First-principles data

Task: estimate the r2SCAN result for BaGe7As6P6 (No. 2).
Answer: ρ_calc 4.593 g/cm^3, average nearest-neighbor distance 2.393 Å, a 8.084 Å, lattice constant b 8.141 Å, c-axis lattice parameter 8.197 Å and average distance from P to its 3 nearest neighbors 2.378 Å

Q: What does PBEsol give for Sc2Ti2MoAl3 (No. 22)?
A: The ρ_calc is 4.435 g/cm^3, the average nearest-neighbor distance is 2.771 Å, the average distance from Sc to its 14 nearest neighbors is 2.994 Å and the average distance from Ti to its 14 nearest neighbors is 2.987 Å.

Q: What does r2SCAN give for Sc3Au3ZnSn2 (No. 38)?
A: The ρ_calc is 9.519 g/cm^3, the average nearest-neighbor distance is 2.746 Å, the average distance from Sn to its 12 nearest neighbors is 3.124 Å and the average distance from Zn to its 12 nearest neighbors is 3.007 Å.

Task: estimate the PBEsol result for Zr2CrTi3 (No. 194).
Answer: ρ_calc 5.998 g/cm^3, average nearest-neighbor distance 2.569 Å, a 5.698 Å, c-axis lattice parameter 7.445 Å and average distance from Ti to its 12 nearest neighbors 2.896 Å

Q: What does r2SCAN give for Mo6CoRh (No. 200)?
A: The ρ_calc is 10.27 g/cm^3, the average nearest-neighbor distance is 2.510 Å, the a is 4.923 Å, the average distance from Rh to its 12 nearest neighbors is 2.759 Å and the average distance from Co to its 12 nearest neighbors is 2.745 Å.

Q: What does r2SCAN give for CaCuAu3Al8 (No. 12)?
A: The ρ_calc is 6.918 g/cm^3, the average nearest-neighbor distance is 2.663 Å, the a is 5.430 Å, the lattice constant b is 12.65 Å, the c-axis lattice parameter is 6.890 Å and the conventional unit-cell parameter β is 112.5 degrees.

Task: estimate the r2SCAN result for Hf8Co4SnSb3 (No. 8).
Answer: ρ_calc 11.55 g/cm^3, average nearest-neighbor distance 2.591 Å, a 11.26 Å, lattice constant b 7.464 Å, c-axis lattice parameter 8.085 Å and conventional unit-cell parameter β 114.7 degrees

Q: What does r2SCAN give for Hf3ZrNi6 (Cm)?
A: The ρ_calc is 10.90 g/cm^3, the average nearest-neighbor distance is 2.441 Å, the a is 8.496 Å, the lattice constant b is 4.932 Å, the c-axis lattice parameter is 7.115 Å and the conventional unit-cell parameter β is 90.10 degrees.

Q: What does r2SCAN give for Hf3Zr6Ti3Fe2Se4 (No. 157)?
A: The ρ_calc is 8.317 g/cm^3, the average nearest-neighbor distance is 2.672 Å, the a is 7.422 Å, the c-axis lattice parameter is 6.922 Å, the average distance from Hf to its 2 nearest neighbors is 2.555 Å and the average distance from Ti to its 2 nearest neighbors is 2.794 Å.

Q: What does HSE06 give for Cu4Zn2Ge2S4TeSe3 (No. 1)?
A: The ρ_calc is 5.048 g/cm^3, the average nearest-neighbor distance is 2.328 Å, the a is 6.754 Å, the lattice constant b is 6.788 Å, the c-axis lattice parameter is 7.815 Å and the average distance from Te to its 4 nearest neighbors is 2.575 Å.

Task: estimate the HSE06 result for Ag2AlGaS2Te2 (No. 5).
Answer: ρ_calc 5.062 g/cm^3, average nearest-neighbor distance 2.457 Å, a 8.634 Å, lattice constant b 11.13 Å, c-axis lattice parameter 5.926 Å and conventional unit-cell parameter β 133.3 degrees

Task: estimate the r2SCAN result for Sn4Ge10SiC (No. 1).
Answer: ρ_calc 5.421 g/cm^3, average nearest-neighbor distance 2.356 Å, a 6.990 Å, lattice constant b 8.145 Å, c-axis lattice parameter 8.167 Å and average distance from Si to its 4 nearest neighbors 2.468 Å

Q: What does r2SCAN give for CuAg5Al9 (No. 5)?
A: The ρ_calc is 5.883 g/cm^3, the average nearest-neighbor distance is 2.687 Å, the a is 4.868 Å, the lattice constant b is 13.71 Å, the c-axis lattice parameter is 7.175 Å and the conventional unit-cell parameter β is 94.48 degrees.

Task: estimate the PBEsol result for FeAg5PdCu2 (Fmm2).
Answer: ρ_calc 10.35 g/cm^3, average nearest-neighbor distance 2.632 Å, a 3.922 Å, lattice constant b 11.92 Å, c-axis lattice parameter 11.37 Å and average distance from Pd to its 12 nearest neighbors 2.766 Å

Q: What does r2SCAN give for Cd5STe2Se2 (Cm)?
A: The ρ_calc is 6.773 g/cm^3, the average nearest-neighbor distance is 2.783 Å, the a is 13.74 Å, the lattice constant b is 4.088 Å, the c-axis lattice parameter is 10.11 Å and the conventional unit-cell parameter β is 119.6 degrees.

Q: What does r2SCAN give for Mg4BC (P3m1)?
A: The ρ_calc is 2.259 g/cm^3, the average nearest-neighbor distance is 2.392 Å, the a is 2.941 Å, the c-axis lattice parameter is 11.78 Å, the average distance from B to its 3 nearest neighbors is 1.698 Å and the average distance from C to its 3 nearest neighbors is 1.698 Å.